Computed values

With ωB97M-V//ωB97X-D3(BJ), we obtain for gaseous Re(OH)4 (name: tetrahydroxorhenium) (remark: spin-contaminated) a Re 5d character of the orbital vacated on vertical ionization of 71 %, an O 2p character of the orbital vacated on vertical ionization of 16 %, a H 1s character of the orbital vacated on vertical ionization of 6 % and an rms radius of the orbital vacated by ionization without geometry relaxation of 1.4 angstrom.